First-principles data

methylated a-SiO2 (SiOCH model) with 2.8 Si-CH3 and 1.4 OH per nm², Si(NCO)4 adsorbed on a full inhibitor layer of (dimethylamino)trimethylsilane (bound by SiMe3(NMe2) + H* → SiC3H9* + C2H7N; 0.7 per nm²), slab cell with a surface area of 1.45 nm² / rev-vdW-DF2//r²SCAN+rVV10 (remark: not checked against measurements; one patch of a glass that a learned potential made; the slab may have a lower form) / E_ads of the molecule (negative = bound): -0.65 eV
amorphous HfO2 with 6.7 OH per nm², reaction O-H* + HfCl4 → O-HfCl3* + HCl at a full inhibitor layer of CF3C2H4SH (bound by CF3C2H4SH + OH* → C3H4SF3* + H2O; 3.3 per nm²), 1.19 nm² cell, gas at 10 Pa / transition-state theory on optB88-vdW//r²SCAN+rVV10 (remark: not checked against measurements; an unconfirmed saddle; one patch of a glass that a learned potential made; the separated products may be too high; with estimated vibrations) / log10 of net reaction events per site per second at 150 °C, disregarding competing reactions: 4.1 / log10 of net reaction events per site per second at 250 °C, disregarding competing reactions: 4.0 / log10 of net reaction events per site per second at 350 °C, disregarding competing reactions: 3.6